First-principles data

transition-state theory on PBEsol with r2SCAN+rVV10's prefactor run on a single Rh adatom at a close-packed step of Mo(110) (remark: the same calculation in r2SCAN+rVV10 missed its lab check on barriers) finished: k_terrace per path for hopping (T = 25 °C) = 1.0 s⁻¹, k_terrace per path for hopping (T = 100 °C) = 300 s⁻¹, k_terrace per path for hopping (T = 250 °C) = 190000 s⁻¹, k_terrace per path for hopping (T = 400 °C) = 6.8e+06 s⁻¹